DFT results

HgZnS2 [P3m1] by DFT-r2SCAN (remark: without LO-TO splitting) => highest optical phonon frequency at Γ 335 cm⁻¹
trigonal Pt3SeS3Te2 [P3m1], biaxial ε∥ = +1.2%, (0001) plane by r²SCAN+D3(BJ) (remark: without LO-TO splitting) => highest optical phonon frequency at Γ 304 cm⁻¹
Li2ScBS4 [I-4], on the lattice of Li2AlBS4 by DFT-HSE06 (remark: without LO-TO splitting) => highest optical phonon frequency at Γ 663 cm⁻¹
orthorhombic LiAgSe [Cmme] by PET-OMat-S+D3(BJ) (machine-learned potential) (remark: without LO-TO splitting) => highest optical phonon frequency at Γ 389 cm⁻¹
cubic VSi [P213] by DFT-PBEsol (remark: without LO-TO splitting) => highest optical phonon frequency at Γ 474 cm⁻¹
D022 TaNi3, biaxial ε∥ = -1.2%, (001) plane by PET-OMat-S (machine-learned potential) (remark: without LO-TO splitting) => highest optical phonon frequency at Γ 251 cm⁻¹
rhombohedral ordered In0.2Al0.8P [R3m], at p = 3 GPa by DFT-PBEsol (remark: without LO-TO splitting) => highest optical phonon frequency at Γ 482 cm⁻¹
tetragonal NaLiRaSnSe4 [I-4], +3.6% [001] uniaxial strain by DFT-r2SCAN (remark: without LO-TO splitting) => highest optical phonon frequency at Γ 318 cm⁻¹
tetragonal Hf4PtAg [P4/mmm] by DFT-HSE06 (remark: without LO-TO splitting) => highest optical phonon frequency at Γ 176 cm⁻¹
cubic Nb2VMo [F-43m] by DFT-PBEsol (remark: without LO-TO splitting) => highest optical phonon frequency at Γ 259 cm⁻¹
orthorhombic TaNi2 [Cmmm] by DFT-PBEsol (remark: without LO-TO splitting) => highest optical phonon frequency at Γ 236 cm⁻¹
monoclinic Pd5Sn [C2/m], biaxial ε∥ = +1.5%, (010) plane by DFT-PBEsol (remark: without LO-TO splitting) => highest optical phonon frequency at Γ 210 cm⁻¹
monoclinic Mg2ZnO3 [Cc], (001) plane strained biaxially by +2.4%, remaining dimensions unchanged by DFT-PBEsol (remark: without LO-TO splitting) => highest optical phonon frequency at Γ 510 cm⁻¹
hexagonal Ti6LiAs2 [P-62m] by DFT-HSE06 (remark: without LO-TO splitting) => highest optical phonon frequency at Γ 619 cm⁻¹
NiZn8 [I4/mmm] by PET-OMat-S (machine-learned potential) (remark: without LO-TO splitting) => highest optical phonon frequency at Γ 177 cm⁻¹
LuTe [P-6m2] by DFT-PBEsol (remark: without LO-TO splitting) => highest optical phonon frequency at Γ 158 cm⁻¹